compound; symmetry; system; functional; result
CaYPd2Sn2; P-3m1, no. 164; -; PET-MAD-S 1.6 (machine-learned potential); bulk modulus 60 GPa
BeCdSnO4; I-4; -; DFT (PBEsol); bulk modulus 88 GPa
CaFe2Si2; I4/mmm; -2% uniaxial strain along [001]; DFT (LDA); "density of states within about 0.2 eV of the Fermi level 0.782 states/eV per atom; largest spin moment on one atom 0.000 μB"
HgTa2O6; P42/mnm, no. 136; -; DFT (PBEsol); bulk modulus 191 GPa
La2Pd3Au4; Fmmm; -1% biaxial strain in the (100) plane; DFT (r2SCAN); "lattice constant a 5.534 Å; lattice constant b 9.309 Å; lattice constant c 13.84 Å; density 12.90 g/cm³; mean distance to the nearest neighbour 2.827 Å; shortest distance from La to its first shell of neighbours 3.129 Å"
Pb4CdS2Te3; Cm, no. 8; external pressure of 4 GPa; HSEsol; computed band gap 0.7 eV
wolframite InTaO4; -; (001) biaxial strain, ε = +0.5%; GLLB-SC; computed smallest direct gap 6.390 eV
Al7PAs2Sb4; R3m, no. 160; external pressure of 2 GPa; DFT (r2SCAN); mean electron mass 0.20 m_e